Simulation summary

Sr2Rh5As4 (space group Fmmm) by r2SCAN → quadrupole coupling size (As) 77.3 MHz, highest NQR line (As) 39.7 MHz
Cd₃Te₂Se (space group Cc) by r2SCAN+rVV10 → bulk over shear modulus 3.32, longitudinal sound speed 3.36 km/s, transverse sound speed 1.56 km/s, mean sound speed 1.75 km/s, Debye temperature 164 K, minimum lattice thermal conductivity 0.35 W/(m K)
Li₆Pt₂O₇ (space group P1̄) by r2SCAN → electron mass (at 14° from [1−10]) 2.7 m_e, electron mass (at 13° from c) 6.1 m_e, electron mass (at 26° from [11−1]) 18 m_e
AgNiSe₂ (space group R3̄m) by r2SCAN + SOC → orbital moments (spins along c, Ni) 0.045 μB, orbital moments (spins along a, Ni) 0.048 μB
ZnZrTe2 (space group Amm2) by r2SCAN → shear modulus 33.9 GPa, Young's modulus 85.6 GPa, Poisson ratio 0.26, density 7.13 g/cm³, hydrostatic bulk modulus 52.9 GPa, universal anisotropy index 3.3
TiTaAlC (space group P-3m1) by r2SCAN → states at the Fermi level 0.24 per eV per atom
Ba₂Y₃Se₆ (space group C2/m) by r2SCAN+rVV10 → interband ε2 (3 eV) 0.54, interband ε2 (5 eV) 5.5
Rb₄UBr₇ (space group C2/m) by r2SCAN+U → effective density of valence states at 300 K 4.3e+20 per cm³, distance to the next valence band of its spin 0.00 eV, distance to the valence top of the other spin 2.10 eV
Cs₄GeSiS₆ (space group Cm) by r2SCAN+rVV10 → nearest neighbours (Si–S) 2.07 Å, nearest neighbours (Ge–S) 2.16 Å, nearest neighbours (Cs–S) 3.42 Å
BaCa2AgF8 (space group P-1) by r2SCAN → mean electron effective mass 20.00 electron masses
Tl₅AtBr₈ (space group I4̄) by r2SCAN+rVV10 → mean Bader basin volume (Tl) 32.0 Å³, mean Bader basin volume (At) 31.1 Å³, mean Bader basin volume (Br) 35.3 Å³
TiRu₃P₂ (space group Pmc2₁) by r2SCAN → nearest neighbours (Ru–P) 2.23 Å, nearest neighbours (Ti–P) 2.58 Å
LaScRuSi₂ (space group I4̄m2) by r2SCAN → states at the Fermi level 0.53 per eV per atom
NiPtSi2 (space group P4mm) by r2SCAN → volume 13.1 Å³ per atom
CsCd(SCN)₃ (space group P2₁/c) by r2SCAN → electron mass (at 5° from a) 1.1 m_e, electron mass (along b) 2.9 m_e, electron mass (at 5° from the normal to the ab plane) 3.3 m_e
chalcopyrite lithium indium telluride (space group I4̄2d) by r2SCAN+rVV10 → mean Bader basin volume (Li) 4.0 Å³, mean Bader basin volume (In) 24.5 Å³, mean Bader basin volume (Te) 51.1 Å³
Nb₂CrRu (space group Fm3̄m) by r2SCAN → reflectance (450 nm) 61 %, reflectance (550 nm) 64 %, reflectance (633 nm) 69 %, reflectance (650 nm) 70 %
Zr₄NiIr (space group I422) by r2SCAN → mean Bader charge (Zr) 0.92 e, mean Bader charge (Ni) -1.36 e, mean Bader charge (Ir) -2.33 e
Mo₂Rh₉Ir (space group P1̄) by r2SCAN → states at Fermi level with spin-orbit coupling 0.96 per eV per atom
C₁₆H₂₀Co₃N₁₄O₁₂ (space group P1̄) by r2SCAN+rVV10 → nearest neighbours (Co–O) 2.02 Å, nearest neighbours (Co–N) 2.03 Å
Y3Au2Zn2Si4 (space group Immm) by r2SCAN → unscreened plasma energy of free electrons 3.56 eV, least unscreened plasma energy over polarisations 2.50 eV, lowest plasmon 15.00 eV, sunlight absorbed by an opaque piece 49 %, daylight through a 10 nm film 25 %, width of hyperbolic range 0.00 eV
TaW₂MnB₄ (space group Pmm2) by r2SCAN → elastic constant (C11) 579 GPa, elastic constant (C12) 174 GPa, elastic constant (C13) 172 GPa, elastic constant (C22) 500 GPa, elastic constant (C23) 189 GPa, elastic constant (C33) 562 GPa
Tl₅Pb₃Br₁₂ (space group P6̄2m) by r2SCAN+rVV10 → nearest neighbours (Pb–Br) 2.97 Å, nearest neighbours (Tl–Br) 3.19 Å
BaZnGa₂Ge (space group Imm2) by r2SCAN → elastic constant (C44) 41.4 GPa, elastic constant (C55) 44.3 GPa, elastic constant (C66) 40.1 GPa